DFT results

DFT-LDA predicts that a (11-20) slab of trigonal CdZnSe2 (space group P3m1) (8.3 Å thick layer) has a CBM depth below vacuum of 4.12 eV. r2SCAN meta-GGA gives a (11-20) slab of rhombohedral Ga4P2AsSb (space group R3m) (8.1 Å thick layer) a CBM depth below vacuum of 3.96 eV. PBE+D3(BJ) gives a free-standing 2D crystal of rhombohedral ZnGeBr6 (space group R3) (number of layers: 2) a CBM depth below vacuum of 5.50 eV. GGA-PBE gives the point defect V_{Ge}⁰ in a sheet of SnGeS4 (24 atoms per supercell) a CBM depth below vacuum of 5.49 eV. GGA-PBE predicts that the (0001) surface of corundum-type In2O3 (space group R-3c) (9.8 Å film) has a CBM depth below vacuum of 5.10 eV. In the lab, In2O3 (Ia-3) shows an electron affinity of 4.3 eV. GGA-PBEsol gives a (11-20) slab of rhombohedral MgZnTe2 (space group R3m) (8.8 Å thick layer) a CBM depth below vacuum of 3.44 eV. BLYP predicts that a (010) slab of M'-YTaO4 (space group P2/c) (16.3 Å thick layer) has a CBM depth below vacuum of 3.14 eV. HSE06@PBE predicts that a (010) slab of monoclinic LaNbO4 (5.7 Å thick layer) (remark: doubtful) has a CBM depth below vacuum of 1.24 eV. GGA-PBE gives the (100) surface of GaAl4As5 (space group I-4) (13.5 Å film) a CBM depth below vacuum of 4.35 eV. RPBE predicts that the (100) surface of MgTe3 (space group P-421m) (11.7 Å film) (remark: doubtful: the cells may differ in a second way, such as a distortion that only some of them made, so their differences needn't come from the stated change) has a CBM depth below vacuum of 4.10 eV. vdW-DF-cx gives a (100) slab of N-melilite La2Si3N4O3 (7.8 Å thick layer) a CBM depth below vacuum of 2.03 eV. GGA-PBEsol gives a (001) slab of niningerite (MgS) (10.4 Å thick layer) a CBM depth below vacuum of 2.69 eV. PBE0@PBE gives a (10-10) slab of trigonal Mg3Zn2CdTe6 (space group P31m) (20.1 Å thick layer) a CBM depth below vacuum of 3.19 eV. PBE+D3(BJ) gives a sheet of 4H-SnS2 (space group P63mc) (5 layers) (remark: doubtful) a CBM depth below vacuum of 5.35 eV. In experiments on SnS2 (P-3m1), the electron affinity is 4.2 eV. r2SCAN meta-GGA predicts that a (010) slab of orthorhombic LiGaS2 (space group Pna21) (15.8 Å thick layer) has a CBM depth below vacuum of 3.22 eV. HSE06@PBE predicts that a (0001) film of Si3N4 (about 7 Å thick, with P for the outermost N) has a CBM depth below vacuum of 3.90 eV. HSE06@PBE predicts that a (11-20) slab of rhombohedral MgCdS2 (space group R-3m) (15.2 Å thick layer) has a CBM depth below vacuum of 3.95 eV. PBE+D3(BJ) predicts that a sheet of rhombohedral Sb2Te3 (space group R-3m) (1 layer) has a CBM depth below vacuum of 4.13 eV. PW91 gives a (110) slab of orthorhombic GeSiO4 (space group C2221) (10.0 Å thick layer) a CBM depth below vacuum of 4.06 eV. HSE06@PBE predicts that a free-standing 2D crystal of trigonal Ga2SeS (space group P3m1) (1-layer-thick film) (remark: doubtful) has a CBM depth below vacuum of 3.61 eV. PW91 gives a (110) slab of orthorhombic CsKTe3 (space group Cmc21) (13.9 Å thick layer) a CBM depth below vacuum of 3.54 eV. GGA-PBEsol gives a (001) slab of orthorhombic BaCl2 (space group Pnma) (9.4 Å thick layer) a CBM depth below vacuum of 1.58 eV. PBE+D3(BJ) predicts that a free-standing 2D crystal of monoclinic SnPtS4 (space group P2/m) (number of layers: 3) has a CBM depth below vacuum of 4.87 eV. PBE+D3(BJ) gives a free-standing 2D crystal of rhombohedral MgSbSe3 (space group R-3) (1-layer-thick film) a CBM depth below vacuum of 4.83 eV.